Task: estimate the r2SCAN+rVV10 result for C<sub>7</sub>N<sub>2</sub>S<sub>2</sub>F<sub>5</sub> [C2/c].
Answer: lattice energy 116.9 kJ/mol

Q: What does r2SCAN+rVV10 give for carbon dioxide [Pa-3]?
A: The lattice energy is 33.3 kJ/mol.